First-principles data

At the r2SCAN+U level, TlCo(SO4)2 in C2/m shows an average Tl Bader charge of 0.90 e, an average Co Bader charge of 1.88 e, an average S Bader charge of 4.09 e and an average O Bader charge of -1.37 e.
At the r2SCAN+rVV10 level, (SCl3)(ICl4) in P21/c shows an average S Bader charge of 0.97 e, an average I Bader charge of 1.16 e and an average Cl Bader charge of -0.30 e.
At the r2SCAN level, Sc3Mn2RhSi3 in Amm2 shows an average Sc Bader charge of 1.55 e, an average Mn Bader charge of 0.22 e, an average Rh Bader charge of -1.23 e and an average Si Bader charge of -1.28 e.
According to r2SCAN, La2PtAu3 in Pmm2 has an average La Bader charge of 1.69 e, an average Pt Bader charge of -1.03 e and an average Au Bader charge of -0.78 e.
At the r2SCAN level, ScCuZn4 in Pmma shows an average Sc Bader charge of 1.55 e, an average Cu Bader charge of -0.63 e and an average Zn Bader charge of -0.23 e.
At the r2SCAN level, Sr2TaN3 in Cmc21 shows an average Sr Bader charge of 1.49 e, an average Ta Bader charge of 2.40 e and an average N Bader charge of -1.79 e.
According to r2SCAN, La2PtCu5 in Cmcm has an average La Bader charge of 1.53 e, an average Pt Bader charge of -1.43 e and an average Cu Bader charge of -0.33 e.
According to r2SCAN+rVV10, K2SCl4 in I4/mmm has an average K Bader charge of 0.87 e, an average S Bader charge of 0.39 e and an average Cl Bader charge of -0.53 e.
At the r2SCAN level, Ba3Au2In in P4/mmm shows an average Ba Bader charge of 1.19 e, an average Au Bader charge of -1.22 e and an average In Bader charge of -1.12 e.
According to r2SCAN, Tl3LaO6 in P21/m has an average Tl Bader charge of 1.58 e, an average La Bader charge of 2.12 e and an average O Bader charge of -1.14 e.
At the r2SCAN level, Ca2Pd12Si7 in P-3 shows an average Ca Bader charge of 1.40 e, an average Pd Bader charge of -0.55 e and an average Si Bader charge of 0.54 e.
According to r2SCAN, La4N3S in R-3m has an average La Bader charge of 1.72 e, an average N Bader charge of -1.84 e and an average S Bader charge of -1.37 e.